Simulation summary

| crystal | symmetry | method | V_zz(Tl) [×10²¹ V/m²] | η of the EFG at Tl | V_zz(Ag) [×10²¹ V/m²] | η of the EFG at Ag | V_zz(Y) [×10²¹ V/m²] | η of the EFG at Y |
|---|---|---|---|---|---|---|---|---|
| TlY2AgS4 | No. 63 | r2SCAN | 10.4 | 0.31 | -1.66 | 0.01 | 1.65 | 0.89 |